DFT results

Compound & Symmetry & System & Method & Remark & Result & experimental value \\
\hline
C$_{10}$H$_{6}$Cl$_{2}$N$_{2}$S$_{2}$ & #2 & - & optB88-vdW & doubtful & directionally averaged hole effective mass (harmonic mean) 8.142 m_e & - \\
Hf6WSi & Pm-3 & - & MS-PBEl & - & atomic volume 19.5 Å³ per atom & - \\
NiAgAl$_{4}$ & #156 & - & LDA & - & calculated band gap 0.00 eV & - \\
MnPd5As & P4/mmm & spins parallel & SCAN+rVV10 & - & atomic volume 15.2 Å³ per atom & - \\
LuPdAl & #62 & -3% uniaxial strain along [001] & r2SCAN & - & calculated band gap 0.00 eV & - \\
Au$_{3}$SbO$_{4}$ & #218 & - & r2SCAN & doubtful & mean bond length between the Au site and its 4 nearest neighbours 2.353 Å & - \\
LiSb$_{3}$O$_{8}$ & #14 & - & r2SCAN & without LO-TO splitting & highest optical phonon frequency at Γ 822 cm⁻¹ & - \\
ZnMn$_{2}$CrO$_{6}$ & #146 & +0.75% biaxial strain in the (0001) plane & SOGGA11 & - & maximum atom-resolved spin moment 3.150 Bohr magnetons & - \\
C$_{8}$H$_{20}$Cu$_{2}$I$_{2}$N$_{4}$S$_{4}$ & #2 & +1.5% biaxial strain in the (010) plane, other dimensions held & HSE06+D3 & - & calculated band gap 3.29 eV & - \\
FePt$_{3}$Ni$_{12}$ & #123 & - & EAM (force field) & - & atomic volume 11.3 Å³ per atom & - \\
Ca$_{2}$Ga$_{2}$O$_{5}$ & #46 & +1.2% uniaxial strain along [010] & r2SCAN & - & maximum first-shell Ga–neighbour separation r$_{max}$ 2.094 Å; ⟨ε$_{⊥}$⟩ -0.376 % & - \\
InF$_{3}$ & #167 & -2% biaxial strain in the (0001) plane & MS2 & - & calculated band gap 4.64 eV & unstrained InF3 (R-3c): band gap = 8.2 eV \\
W$_{3}$MoCu$_{2}$Co$_{10}$ & #123 & at 2.5 GPa & r2SCAN & doubtful: a reported test of magnetic order or of stability may not show what is said of it & maximum atom-resolved spin moment 1.656 Bohr magnetons & - \\
Ag$_{4}$SnBi & #216 & - & SevenNet-l3i5 (machine-learned potential) & - & compression modulus 65 GPa & - \\
BaPbCl & #166 & - & SevenNet-0+D3(BJ) (machine-learned potential) & - & formation enthalpy -1.58 eV per atom & - \\
Cd$_{3}$Hg$_{5}$S$_{7}$Se & #156 & - & SG4 & - & formation enthalpy -0.29 eV per atom & - \\